First-principles data

Task: estimate the PET-MAD-S 1.6+D3(BJ) (machine-learned potential) result for Cs2PdF3Cl (space group Amm2) (remark: without LO-TO splitting).
Answer: highest optical phonon frequency at Γ 499 cm⁻¹

Q: What does PET-MAD-S 1.6 (machine-learned potential) give for PdPbF6 (space group R-3m)?
A: The formation energy is -1.94 eV per atom.

Task: estimate the r2SCAN meta-GGA result for Mg2Cd2TeS3 (space group Cm).
Answer: conduction-band effective mass 0.21 m_e

Task: estimate the PBEsol+DMFT result for In3 Se4 V1 (space group I-43m, #217).
Answer: highest long-lived on-site d-electron moment in the paramagnetic (PM) phase 0.000 Bohr magnetons and largest equal-time local magnetic moment of any d shell 1.791 Bohr magnetons

Task: estimate the HISS result for Hg3 S1 Se2 (space group P3m1, #156) (external pressure of 2 GPa).
Answer: calculated E_gap 0.38 eV

Q: What does r2SCAN meta-GGA give for Ti2VNi (space group P4/mmm)?
A: The DOS within ~0.2 eV of EF is 1.082 states/eV per atom, the mean magnitude of the group velocity on the Fermi surface is 3.176 10⁵ m/s, the isotropically averaged Drude plasma energy is 5.069 eV, the intraband plasma energy for polarisation parallel to the basal plane is 5.578 eV, the c-axis Drude plasma frequency is 3.855 eV and the orientationally averaged ρλ figure of merit is 7.115 10⁻¹⁶ Ω m².

In the lab, Sr3V2O8 (R-3m) shows an optical gap of 3.85 eV (rhombohedral, fundamental absorption boundary, optical absorption).
Task: estimate the DD-RSH-CAM result for palmierite-type Sr3V2O8.
Answer: calculated E_gap 7.23 eV

Task: estimate the r²SCAN+D3(BJ) result for Na2 O3 Te1 (space group P321, #150).
Answer: lowest zone-center optical phonon frequency (negative if imaginary) -34.07 cm⁻¹, ⟨ε∞⟩ 2.998, long-wavelength index of refraction (isotropic average) 1.731 and optical anisotropy Δn (ne − no) -0.101

Q: What does DFT-LDA give for F6 Mg1 Mo1 (space group R-3, #148) (remark: doubtful: it includes the strain energy of another functional's geometry)?
A: The formation energy is -3.02 eV per atom.

Q: What does DFT (PBEsol) give for PdNiCuSn (space group I-4m2)?
A: The Debye temperature from elastic constants is 302.7 K.

Q: What does HSE06 hybrid DFT give for Ba1 H1 Li1 Se1 (space group P4/nmm, #129) (remark: doubtful: it includes the strain energy of another functional's geometry)?
A: The formation energy is -1.21 eV per atom.

Q: What does r²SCAN+rVV10 give for Ag2 Cu3 (space group C2/m, #12)?
A: The V/N is 13.6 Å^3/atom.

Task: estimate the HISS result for Rb2NaCaF6 (space group Fm-3m).
Answer: V/N 17.7 Å^3/atom

Q: What does HSE06 hybrid DFT give for Mg2Cd2HgTe5 (space group Imm2) (+1.6% biaxial strain in the (100) plane, other dimensions held)?
A: The calculated E_gap is 1.65 eV.

Q: What does DFT (PBEsol) give for Ga4As2PSb (space group I-4)?
A: The lowest zone-center optical phonon frequency (negative if imaginary) is 70.01 cm⁻¹.

Task: estimate the AM05 result for Mg2ScTaO6 (space group R3).
Answer: calculated E_gap 4.36 eV